Calculated properties

When a surface Si atom (bonded to 3 Si, and to N of the adsorbate; 0.3 Å below the adsorbate-free surface's top heavy atom; one of 2 alike) beside reacted N2H4 (split into 2 × NH2 (on Si)) on adsorbate-free Si(100) with buckled Si-Si dimers in a p(2×2) arrangement (0.85 nm⁻² coverage) is calculated with HSE06 ΔSCF on r2SCAN+rVV10 geometries (remark: other products may be lower), the silicon 2p3/2 ionisation energy referred to the adsorbate-free surface's vacuum level after calibration against a single measured line is 104.70 eV and the Si 2p3/2 CLS relative to the substrate component is 0.41 eV.